With transition-state theory on optB88-vdW//r2SCAN+rVV10, we obtain for the reaction Ru(chd)(CO)3 → Ru(chd)(CO)2* + CO (Ru(chd)(CO)3 = tricarbonyl(1,3-cyclohexadiene)ruthenium) on amorphous TiO₂ with 4.1 OH/nm² (1.46 nm² cell, gas at 10 Pa) (remark: r2SCAN+rVV10 missed its lab check on sticking probabilities; a lower path may exist; one patch of a glass that a learned potential made) a Arrhenius activation energy of the reaction from the adsorbed state (250 °C) of 1.72 eV, a log10 of the rate constant of the reaction from the adsorbed state in s⁻¹ (250 °C) of -3.4, a log10 of the reverse rate constant in s⁻¹ (250 °C) of 8.6 and a log10 of the reaction probability per collision (250 °C) of -11.8.